PBEsol ΔSCF on r²SCAN+rVV10 geometries predicts that a Cl atom (bonded to Hf; accepting 2 H bonds from O) of intact adsorbed HfCl4 on hydroxylated monoclinic (-111) HfO2 with surface densities of 2.3 × 10¹⁴ cm⁻² terminal OH, 2.3 × 10¹⁴ cm⁻² bridging OH and 2.3 × 10¹⁴ cm⁻² H2O (coverage 0.76 × 10¹⁴ cm⁻²) (remark: not checked against measurements; a bond of the surface opens) has a ΔBE(Cl 2p3/2) vs. Cl bonded to Hf in HfCl4(g) of -2.52 eV.